P-doped Σ13 (320)[001] symmetric tilt grain boundary in fcc Cu, substituting on the most open Cu site, one solute atom per 0.69 nm² by r²SCAN (remark: this method missed its lab check) -> solute segregation energy, referenced to a substitutional site in bulk Cu (negative values favour segregation) 0.09 eV